DFT results

| formula | symmetry | system | functional | remark | result | observed |
|---|---|---|---|---|---|---|
| Nb₅Cr intermetallic | No. 65 | at p = 15 GPa | GGA-PBEsol | - | minimum optical phonon frequency ω_min at the Γ point (imaginary modes negative) 130.6 cm-1 | - |
| MgNi2Ga | P4/mmm | on the lattice of MgPd2Ga | GGA-PBEsol | - | minimum optical phonon frequency ω_min at the Γ point (imaginary modes negative) 80.67 cm-1 | - |
| Y₂PdAg intermetallic | No. 123 | - | PET-OMat-S (machine-learned potential) | - | minimum optical phonon frequency ω_min at the Γ point (imaginary modes negative) 78.19 cm-1 | - |
| BaCo2Sn2 | I4/mmm | on the lattice of BaIr2Sn2 | HSE | doubtful: the run may have ended in a false, metastable or unconverged electronic or spin state | minimum optical phonon frequency ω_min at the Γ point (imaginary modes negative) -402.0 cm-1 | - |
| CuRh₃ intermetallic | No. 123 | - | PET-OMat-S (machine-learned potential) | - | minimum optical phonon frequency ω_min at the Γ point (imaginary modes negative) 125.6 cm-1 | - |
| CaMg₂H₆ (calcium magnesium hydride) | No. 123 | (110)-plane biaxial strain: +2.4%, cell clamped out of plane | r²SCAN+D3(BJ)-ATM | - | minimum optical phonon frequency ω_min at the Γ point (imaginary modes negative) 125.0 cm-1; ⟨ε∞⟩ 3.519; orientationally averaged refractive index in the long-wavelength limit 1.876 | - |
| HfZrZnIn intermetallic | No. 99 | - | PET-OMAD-S (machine-learned potential) | - | minimum optical phonon frequency ω_min at the Γ point (imaginary modes negative) 91.94 cm-1 | - |
| ZnAl2O4 spinel | Fd-3m | -3% biaxial strain in the (110) plane, other dimensions held | GGA-PBEsol | - | minimum optical phonon frequency ω_min at the Γ point (imaginary modes negative) 195.0 cm-1; ⟨ε∞⟩ 3.417; orientationally averaged refractive index in the long-wavelength limit 1.848 | unstrained ZnAl2O4 (gahnite, Fd-3m): refractive index 1.8 (at 589 nm, approximate value) |
| Ba₂TaO₄ (barium tantalum oxide) | No. 139 | at p = 2 GPa | r²SCAN | - | minimum optical phonon frequency ω_min at the Γ point (imaginary modes negative) 96.02 cm-1 | - |
| W₃Ta intermetallic | No. 40 | - | GGA-PBEsol | - | minimum optical phonon frequency ω_min at the Γ point (imaginary modes negative) 104.0 cm-1; electron-phonon coupling strength λ 0.498; electron MFP at 300 K 4.693 nm | - |
| AlSr₂O₃H | No. 107 | at p = 12 GPa | GGA-PBEsol | - | minimum optical phonon frequency ω_min at the Γ point (imaginary modes negative) 148.1 cm-1; ⟨ε∞⟩ 3.963; orientationally averaged refractive index in the long-wavelength limit 1.991; optical anisotropy Δn (ne − no) 0.039 | - |
| FrK3Br4 | Cmmm | on the lattice of FrRb3Br4 | HSE | - | minimum optical phonon frequency ω_min at the Γ point (imaginary modes negative) 30.30 cm-1 | - |
| PtAl₅ intermetallic | No. 12 | - | GGA-PBEsol | - | minimum optical phonon frequency ω_min at the Γ point (imaginary modes negative) 91.20 cm-1; electron-phonon coupling strength λ 0.490; electron MFP at 300 K 10.21 nm | - |
| CuScS₂ (copper scandium sulfide) | No. 122 | - | GGA-PBEsol | - | minimum optical phonon frequency ω_min at the Γ point (imaginary modes negative) 57.04 cm-1 | - |
| TiPtNiZn intermetallic | No. 119 | -1.5% strain applied along the [100] axis | GGA-PBEsol | - | minimum optical phonon frequency ω_min at the Γ point (imaginary modes negative) 143.7 cm-1 | - |
| Zn₅HgS₄Te₂ | No. 146 | - | PET-OMAD-S (machine-learned potential) | - | minimum optical phonon frequency ω_min at the Γ point (imaginary modes negative) 40.69 cm-1 | - |
| YFI₂ | No. 194 | ε_biax = +1.5% in the (112̄0) plane | rVV10 | - | minimum optical phonon frequency ω_min at the Γ point (imaginary modes negative) 14.23 cm-1 | - |
| HgCu₂SiSSe₃ | No. 8 | - | PET-OMAD-S (machine-learned potential) | - | minimum optical phonon frequency ω_min at the Γ point (imaginary modes negative) 32.94 cm-1 | - |
| wurtzite indium phosphide | - | -0.8% strain applied along the [112̄0] axis | MACE-MPA-0 (machine-learned potential) | - | minimum optical phonon frequency ω_min at the Γ point (imaginary modes negative) 59.11 cm-1 | - |
| BaAg₂SnS₄ (barium silver tin sulfide) | No. 23 | -2.4% strain applied along the [010] axis | MACE-MPA-0 (machine-learned potential) | - | minimum optical phonon frequency ω_min at the Γ point (imaginary modes negative) 44.64 cm-1 | - |
| MgTiCuZn | F-43m | +1% biaxial strain in the (110) plane | r²SCAN | - | minimum optical phonon frequency ω_min at the Γ point (imaginary modes negative) 117.2 cm-1 | - |
| Ca₂PF | No. 59 | ε_biax = +2% in the (001) plane | MACE-MPA-0 (machine-learned potential) | - | minimum optical phonon frequency ω_min at the Γ point (imaginary modes negative) 85.46 cm-1 | - |
| AgZn₂InSe₄ (silver zinc indium selenide) | No. 121 | ε_biax = -1.5% in the (001) plane | GGA-PBEsol | - | minimum optical phonon frequency ω_min at the Γ point (imaginary modes negative) 43.36 cm-1 | - |
| Sc₃In₂GaN₆ (scandium indium gallium nitride) | No. 164 | - | PET-OMAD-S (machine-learned potential) | - | minimum optical phonon frequency ω_min at the Γ point (imaginary modes negative) 66.98 cm-1; lattice thermal conductivity at 300 K, averaged over x, y and z 7.252 W/(m·K); lattice contribution to the thermal conductivity normal to the c axis at 300 K 7.888 W/(m·K); c-axis component of the lattice thermal conductivity tensor at 300 K 5.980 W/(m·K); lattice thermal conductivity (κxx + κyy + κzz)/3 at 300 K with one isotope per element 7.267 W/(m·K) | - |
| BeHg₄Se₅ (beryllium mercury selenide) | No. 82 | ε_biax = +2% in the (001) plane | vdW-DF2 | - | minimum optical phonon frequency ω_min at the Γ point (imaginary modes negative) 16.09 cm-1 | - |
| GdAgGa₂Al intermetallic | No. 119 | - | HSE | - | minimum optical phonon frequency ω_min at the Γ point (imaginary modes negative) 71.47 cm-1 | - |
| arsenic trioxide | No. 43 | - | GGA-PBEsol | - | minimum optical phonon frequency ω_min at the Γ point (imaginary modes negative) 39.72 cm-1; ⟨ε∞⟩ 3.442; orientationally averaged refractive index in the long-wavelength limit 1.855 | As2O3 (claudetite): refractive index 1.92 (at 589 nm, anisotropic crystal) |
| ZnScSe2 | P4/mmm | - | GGA-PBEsol | - | minimum optical phonon frequency ω_min at the Γ point (imaginary modes negative) 42.22 cm-1; phonon-limited basal-plane resistivity at 300 K 23.49 μΩ-cm; phonon-limited resistivity along the c axis at 300 K 34.01 μΩ-cm; electron-phonon coupling strength λ 0.489; electron MFP at 300 K 5.564 nm | - |
| Lu₂CN₂O₂ | No. 194 | - | r²SCAN | - | minimum optical phonon frequency ω_min at the Γ point (imaginary modes negative) 15.16 cm-1; ⟨ε∞⟩ 3.915; orientationally averaged refractive index in the long-wavelength limit 1.979; optical anisotropy Δn (ne − no) 0.301 | - |
| MnIr2Al | Fm-3m | on the lattice of MnCo2Al | HISS | - | minimum optical phonon frequency ω_min at the Γ point (imaginary modes negative) 167.4 cm-1 | - |
| LaScPt₂ intermetallic | No. 38 | - | PET-MAD-S 1.6 (machine-learned potential) | - | minimum optical phonon frequency ω_min at the Γ point (imaginary modes negative) 54.33 cm-1 | - |
| NiAuBi₂ intermetallic | No. 164 | - | PET-OMat-S (machine-learned potential) | - | minimum optical phonon frequency ω_min at the Γ point (imaginary modes negative) 74.70 cm-1 | - |